Simulation summary

* Ti4CP2N (P-3m1), Sb substituting for P, 1 in 8: DFT-HSE06 substitution energy 2.44 eV
* Ba2AgAuAs2 (P-6m2), neutral Ag vacancy, 24-atom cell, from the pure elements: DFT-r2SCAN formation enthalpy 0.61 eV
* ScZrTiAl (P4/nmm): DFT-r2SCAN cell length a 4.196 Å, c lattice constant 8.936 Å, D_calc 4.455 g cm⁻³, nearest-neighbor distance averaged over all atoms 2.951 Å, shortest nearest-neighbor distance 2.935 Å
* rhombohedral Al2Mo3Ti3 (#155), neutral Ti antisite on the Al site, 32-atom cell, from the pure elements: SevenNet-0 (machine-learned potential) formation enthalpy 0.46 eV
* rhombohedral SrBaCl4 (#166), (11-20) face, 10.0 Å film: PBEsol+D3(BJ) (remark: doubtful: it includes the strain energy of another functional's geometry) surface energy 0.46 J m-2
* tetragonal Mo5Ta2Ti (#139): DFT-PBEsol electronic density of states near the Fermi level (within about 0.4 eV) 0.794 states/eV per atom
* gamma-AlTi, Sn-on-Ti substitution, 1 in 16: DFT-HSE06 electronic density of states near the Fermi level (within about 0.4 eV) 0.539 states/eV per atom
* trigonal Ni4CoFe (#156): PET-OMat-S (machine-learned potential) isotropic shear modulus μ (Hill approximation) 75.81 GPa, Young's modulus (Voigt–Reuss–Hill average) 199.2 GPa, second-order elastic constant C11 317.9 GPa, second-order elastic constant C12 134.0 GPa, second-order elastic constant C13 89.87 GPa, second-order elastic constant C33 338.4 GPa
* Nb2WGe6 (C222): r2SCAN+SOC formation energy -0.15 eV/atom
* tetragonal Sc5Se4 (#87), Te-on-Se substitution, 1 in 12: r2SCAN+SOC (remark: doubtful: it includes the strain energy of another functional's geometry) substitution energy 0.96 eV
* orthorhombic PdScY (#62): DFT-r2SCAN cell length a 6.952 Å, lattice constant b 4.704 Å, c lattice constant 8.400 Å
* rhombohedral Cd3Mg2S5 (#166): PBEsol+D3(BJ) calculated electronic band gap 0.94 eV
* MgZn3SeSTe2 (C2): DFT-PBEsol calculated electronic band gap 1.13 eV
* B2 MnPd (Pm-3m), Cu substituting for Mn, 1 in 16: DFT-r2SCAN substitution energy 0.53 eV
* cubic ZrBaO3, Cr-on-Zr substitution, 12.5% Cr: DFT-HSE06 calculated gap between the highest occupied and lowest unoccupied levels 2.069 eV, net spin magnetic moment per cell 2 Bohr magnetons, largest on-site spin moment 2.030 Bohr magnetons
* rhombohedral Co3RhSb12 (#148), neutral Sb antisite on the Co site, 32-atom cell, from the pure elements: DFT-HSE06 (remark: doubtful: it includes the strain energy of another functional's geometry) formation enthalpy 3.57 eV